ωB97M-V/SMD//B3LYP-D4 with no outer waters gives the aqueous conversion of [Mn(C4H4O6)(H2O)3] (octahedral, sextet, ligand bound by 1 alcohol OH and 2 carboxyl O, protonated at alcohol O and coordinated alcohol O) to [Mn(C4H4O6)(H2O)5] (octahedral, sextet, ligand bound by 1 carboxyl O, protonated at alcohol O ×2) (balanced by liquid water; ligand, in any protonation state: L-tartrate) (remark: not checked against measurements) a standard Gibbs energy change at 25 °C of 18.2 kJ/mol.
ωB97M-V/SMD//B3LYP-D4 with 12 explicit outer waters and a learned potential's vibrations gives the aqueous conversion of [Co(C6H5O7)(OH)(H2O)2]²⁻ (octahedral, quartet, ligand bound by 1 alcohol OH and 2 carboxyl O, protonated at coordinated alcohol O) to [Co(C6H5O7)(OH)(H2O)]²⁻ (trigonal bipyramidal, quartet, ligand bound by 1 alcohol OH and 2 carboxyl O, protonated at coordinated alcohol O) (balanced by liquid water; ligand, in any protonation state: citrate) (remark: not checked against measurements; unsure by about 10 kJ/mol) a standard Gibbs energy change at 25 °C of 3.0 kJ/mol.
ωB97M-V/SMD//B3LYP-D4 with no outer waters gives the [ZnCl(H2O)5]⁺(aq) → [ZnCl(H2O)4]⁺(aq) step (octahedral → TBP, both in the singlet state) (any H2O consumed or released counted as liquid water) (remark: not checked against measurements) a standard Gibbs energy change at 25 °C of 1.3 kJ/mol.
r2SCAN-D4/SMD//B3LYP-D4 with no outer waters predicts that the aqueous conversion of [Ta(H2P2O7)(OH)3(H2O)] (distorted octahedral, singlet, ligand bound by 2 phosphoryl O, protonated at phosphoryl O ×2) to [Ta(H3P2O7)(OH)4(H2O)] (octahedral, singlet, ligand bound by 1 phosphoryl O, protonated at phosphoryl O ×3) (balanced by liquid water; ligand, in any protonation state: pyrophosphate) (remark: not checked against measurements) has a standard Gibbs energy change at 25 °C of 20.9 kJ/mol.
r2SCAN-D4/SMD//B3LYP-D4 with no outer waters predicts that [TaO(NH3)(OH)3(H2O)](aq) (distorted O_h, singlet) → [TaO(NH3)(OH)3](aq) (TBP, singlet) (any H2O consumed or released counted as liquid water) (remark: not checked against measurements) has a standard Gibbs energy change at 25 °C of 6.6 kJ/mol.
ωB97M-V/SMD//B3LYP-D4 with no outer waters predicts that the aqueous conversion of [WO(OH)3(H2O)2] (distorted octahedral, doublet) to [WO(OH)3(H2O)] (trigonal bipyramidal, doublet) (balanced by liquid water) (remark: not checked against measurements) has a standard Gibbs energy change at 25 °C of -7.4 kJ/mol.
r2SCAN-D4/SMD//B3LYP-D4 with no outer waters gives the aqueous conversion of [Cu(C4H4NO2)(H2O)4]⁺ (square pyramidal, doublet, ligand bound by 1 amide N) to [Cu(C4H4NO2)(H2O)5]⁺ (octahedral, doublet, ligand bound by 1 amide N) (balanced by liquid water; ligand, in any protonation state: succinimidate) (remark: not checked against measurements) a standard Gibbs energy change at 25 °C of 3.5 kJ/mol.
ωB97M-V/SMD//B3LYP-D4 with no outer waters gives the aqueous conversion of [Zn(S2O3)(H2O)5] (octahedral, singlet, ligand bound by 1 S) to [Zn(S2O3)(H2O)3] (tetrahedral, singlet, ligand bound by 1 S) (balanced by liquid water; ligand, in any protonation state: thiosulfate) (remark: not checked against measurements) a standard Gibbs energy change at 25 °C of 4.9 kJ/mol.
ωB97M-V/SMD//B3LYP-D4 with no outer waters predicts that the aqueous conversion of [Sn(H2O)6]⁴⁺ (octahedral, singlet) to [Sn(H2O)7]⁴⁺ (capped trigonal prismatic, singlet) (balanced by liquid water) (remark: not checked against measurements) has a standard Gibbs energy change at 25 °C of 7.9 kJ/mol.
LC-ωPBE-D3(BJ)/SMD//B3LYP-D4 with no outer waters predicts that the aqueous conversion of [Ni(C3H4N2)(OH)(H2O)4]⁺ (octahedral, triplet, ligand bound by 1 ring N, protonated at ring N) to [Ni(C3H4N2)(OH)(H2O)3]⁺ (square pyramidal, triplet, ligand bound by 1 ring N, protonated at ring N) (balanced by liquid water; ligand, in any protonation state: pyrazole) (remark: not checked against measurements) has a standard Gibbs energy change at 25 °C of 11.2 kJ/mol.
PBE0-D3(BJ)/SMD//B3LYP-D4 with no outer waters gives the aqueous conversion of [Bi(C2O4)(H2O)6]⁺ (square antiprismatic, singlet, ligand bound by 2 carboxyl O) to [Bi(C2O4)(H2O)5]⁺ (pentagonal bipyramidal, singlet, ligand bound by 2 carboxyl O) (balanced by liquid water; ligand, in any protonation state: oxalate) (remark: not checked against measurements) a standard Gibbs energy change at 25 °C of -4.8 kJ/mol.
PBE0-D3(BJ)/SMD//B3LYP-D4 with no outer waters gives the aqueous conversion of [Ni(C4H5O6)(H2O)4]⁺ (octahedral, triplet, ligand bound by 1 alcohol OH and 1 carboxyl O, protonated at alcohol O, carboxyl O and coordinated alcohol O) to [Ni(C4H5O6)(H2O)5]⁺ (octahedral, triplet, ligand bound by 1 carboxyl O, protonated at alcohol O ×2 and carboxyl O) (balanced by liquid water; ligand, in any protonation state: L-tartrate) (remark: not checked against measurements) a standard Gibbs energy change at 25 °C of 8.3 kJ/mol.
LC-ωPBE-D3(BJ)/SMD//B3LYP-D4 with no outer waters gives the aqueous conversion of [Cd(NH2OH)2(H2O)5]²⁺ (distorted pentagonal bipyramidal, singlet, ligand bound by 1 O on N and 1 amine N, protonated at O on N and amine N) to [Cd(NH2OH)2(H2O)3]²⁺ (trigonal bipyramidal, singlet, ligand bound by 2 amine N, protonated at O on N ×2) (balanced by liquid water; ligand, in any protonation state: hydroxylamine) (remark: not checked against measurements) a standard Gibbs energy change at 25 °C of -9.3 kJ/mol.
ωB97M-V/SMD//B3LYP-D4 with no outer waters predicts that the aqueous conversion of [Zn(CHO2)(H2O)5]⁺ (octahedral, singlet, ligand bound by 1 carboxyl O) to [Zn(CHO2)(H2O)4]⁺ (octahedral, singlet, ligand bound by 2 carboxyl O) (balanced by liquid water; ligand, in any protonation state: formate) (remark: not checked against measurements) has a standard Gibbs energy change at 25 °C of 2.6 kJ/mol.
LC-ωPBE-D3(BJ)/SMD//B3LYP-D4 with no outer waters predicts that the aqueous conversion of [Pb(CH2N5)(H2O)4]⁺ (roughly square pyramidal, singlet, ligand bound by 1 ring N) to [Pb(CH2N5)(H2O)3]⁺ (seesaw, singlet, ligand bound by 1 ring N) (balanced by liquid water; ligand, in any protonation state: 5-aminotetrazolate) (remark: not checked against measurements) has a standard Gibbs energy change at 25 °C of 0.3 kJ/mol.
r2SCAN-D4/SMD//B3LYP-D4 with no outer waters predicts that the aqueous conversion of [MoO3Cl2(H2O)]²⁻ (distorted octahedral, singlet) to [MoO2Cl2(OH)2]²⁻ (octahedral, singlet) (any H2O consumed or released counted as liquid water) (remark: not checked against measurements) has a standard Gibbs energy change at 25 °C of -1.8 kJ/mol.
ωB97M-V/SMD//B3LYP-D4 with no outer waters gives the aqueous conversion of [Ca(OH)(H2O)6]⁺ (capped trigonal prismatic, singlet) to [Ca(OH)(H2O)4]⁺ (trigonal bipyramidal, singlet) (any H2O consumed or released counted as liquid water) (remark: not checked against measurements) a standard Gibbs energy change at 25 °C of 13.5 kJ/mol.
LC-ωPBE-D3(BJ)/SMD//B3LYP-D4 with no outer waters gives the aqueous conversion of [NiCl3(OH)(H2O)]²⁻ (distorted trigonal bipyramidal, triplet) to [NiCl3(OH)]²⁻ (tetrahedral, triplet) (any H2O consumed or released counted as liquid water) (remark: not checked against measurements; a species may have a lower form) a standard Gibbs energy change at 25 °C of -19.9 kJ/mol.
LC-ωPBE-D3(BJ)/SMD//B3LYP-D4 with no outer waters predicts that the aqueous conversion of [Pb(C3H2O4)(H2O)3] (distorted seesaw, singlet, ligand bound by 1 carboxyl O) to [Pb(C3H2O4)(H2O)2] (seesaw, singlet, ligand bound by 2 carboxyl O) (balanced by liquid water; ligand, in any protonation state: malonate) (remark: not checked against measurements) has a standard Gibbs energy change at 25 °C of -16.7 kJ/mol.
PBE0-D3(BJ)/SMD//B3LYP-D4 with no outer waters gives the aqueous conversion of [Ti(SO4)2(H2O)4] (pentagonal bipyramidal, singlet, ligand bound by 3 sulfuryl O) to [Ti(SO4)2(H2O)4] (octahedral, singlet, ligand bound by 2 sulfuryl O) (ligand, in any protonation state: sulfate) (remark: not checked against measurements) a standard Gibbs energy change at 25 °C of -6.1 kJ/mol.
LC-ωPBE-D3(BJ)/SMD//B3LYP-D4 with no outer waters gives the aqueous conversion of [Cu(NO3)(H2O)5]⁺ (octahedral, doublet, ligand bound by 1 O) to [Cu(NO3)(H2O)3]⁺ (square pyramidal, doublet, ligand bound by 2 O) (balanced by liquid water; ligand, in any protonation state: nitrate) (remark: not checked against measurements) a standard Gibbs energy change at 25 °C of 1.8 kJ/mol.
ωB97M-V/SMD//B3LYP-D4 with no outer waters predicts that the aqueous conversion of [Co(NH3)2(H2O)4]²⁺ (octahedral, quartet) to [Co(NH3)2(H2O)2]²⁺ (tetrahedral, quartet) (any H2O consumed or released counted as liquid water) (remark: not checked against measurements) has a standard Gibbs energy change at 25 °C of 20.9 kJ/mol.
LC-ωPBE-D3(BJ)/SMD//B3LYP-D4 with no outer waters predicts that the aqueous conversion of [MoO3(C2H4NO2)(H2O)]⁻ (distorted octahedral, singlet, ligand bound by 1 amine N and 1 carboxyl O) to [MoO3(C2H4NO2)]⁻ (trigonal bipyramidal, singlet, ligand bound by 1 amine N and 1 carboxyl O) (balanced by liquid water; ligand, in any protonation state: glycinate) (remark: not checked against measurements) has a standard Gibbs energy change at 25 °C of -9.2 kJ/mol.
PBE0-D3(BJ)/SMD//B3LYP-D4 with no outer waters gives the aqueous conversion of [As(C3H3O4)(OH)2] (trigonal pyramidal, singlet, ligand bound by 1 carboxyl O, protonated at carboxyl O) to [As(C3H2O4)(OH)] (trigonal pyramidal, singlet, ligand bound by 2 carboxyl O) (balanced by liquid water; ligand, in any protonation state: malonate) (remark: not checked against measurements) a standard Gibbs energy change at 25 °C of 13.0 kJ/mol.
ωB97M-V/SMD//B3LYP-D4 with 12 explicit outer waters and a learned potential's vibrations predicts that the aqueous conversion of [AsO2(H3SiO4)(OH)]⁻ (tetrahedral, singlet, ligand bound by 1 O, protonated at O ×3) to [As(H3SiO4)(OH)5]⁻ (octahedral, singlet, ligand bound by 1 O, protonated at O ×3) (balanced by liquid water; ligand, in any protonation state: silicate) (remark: not checked against measurements; unsure by about 10 kJ/mol) has a standard Gibbs energy change at 25 °C of 39.0 kJ/mol.
ωB97M-V/SMD//B3LYP-D4 with no outer waters predicts that the aqueous conversion of [Bi(C4H4O6)(H2O)5]⁺ (distorted pentagonal bipyramidal, singlet, ligand bound by 1 alcohol O and 1 carboxyl O, protonated at alcohol O and carboxyl O) to [Bi(C4H4O6)(H2O)2]⁺ (square pyramidal, singlet, ligand bound by 1 alcohol O, 1 alcohol OH and 1 carboxyl O, protonated at carboxyl O and coordinated alcohol O) (balanced by liquid water; ligand, in any protonation state: L-tartrate) (remark: not checked against measurements) has a standard Gibbs energy change at 25 °C of 5.2 kJ/mol.
PBE0-D3(BJ)/SMD//B3LYP-D4 with no outer waters predicts that the aqueous conversion of [Cd(C3H2O4)(H2O)6] (distorted capped trigonal prismatic, singlet, ligand bound by 1 carboxyl O) to [Cd(C3H2O4)(H2O)5] (octahedral, singlet, ligand bound by 1 carboxyl O) (balanced by liquid water; ligand, in any protonation state: malonate) (remark: not checked against measurements) has a standard Gibbs energy change at 25 °C of -13.0 kJ/mol.
ωB97M-V/SMD//B3LYP-D4 with 12 explicit outer waters and a learned potential's vibrations predicts that the aqueous conversion of [Bi(C6H4O2)(H2O)3]⁺ (square pyramidal, singlet, ligand bound by 2 phenolic O) to [Bi(C6H4O2)(H2O)5]⁺ (capped trigonal prismatic, singlet, ligand bound by 2 phenolic O) (balanced by liquid water; ligand, in any protonation state: catecholate) (remark: not checked against measurements; unsure by about 10 kJ/mol) has a standard Gibbs energy change at 25 °C of 2.0 kJ/mol.
PBE0-D3(BJ)/SMD//B3LYP-D4 with no outer waters predicts that the aqueous conversion of [Mg(C2O4)(H2O)4] (octahedral, singlet, ligand bound by 2 carboxyl O) to [Mg(C2O4)(H2O)3] (trigonal bipyramidal, singlet, ligand bound by 2 carboxyl O) (balanced by liquid water; ligand, in any protonation state: oxalate) (remark: not checked against measurements) has a standard Gibbs energy change at 25 °C of 10.0 kJ/mol.
PBE0-D3(BJ)/SMD//B3LYP-D4 with no outer waters predicts that the aqueous conversion of [Zn(H2O)6]²⁺ (octahedral, singlet) to [Zn(H2O)5]²⁺ (trigonal bipyramidal, singlet) (any H2O consumed or released counted as liquid water) (remark: not checked against measurements) has a standard Gibbs energy change at 25 °C of 12.4 kJ/mol.
PBE0-D3(BJ)/SMD//B3LYP-D4 with no outer waters predicts that the aqueous conversion of [Ti(H2PO2)(OH)3(H2O)2] (distorted octahedral, singlet, ligand bound by 1 O) to [Ti(H2PO2)(OH)3] (tetrahedral, singlet, ligand bound by 1 O) (balanced by liquid water; ligand, in any protonation state: hypophosphite) (remark: not checked against measurements) has a standard Gibbs energy change at 25 °C of 6.9 kJ/mol.
ωB97M-V/SMD//B3LYP-D4 with no outer waters gives the aqueous conversion of [Mg(NH2OH)(H2O)5]²⁺ (octahedral, singlet, ligand bound by 1 O on N, protonated at amine N) to [Mg(NH2OH)(H2O)5]²⁺ (octahedral, singlet, ligand bound by 1 amine N, protonated at O on N) (ligand, in any protonation state: hydroxylamine) (remark: not checked against measurements) a standard Gibbs energy change at 25 °C of -3.1 kJ/mol.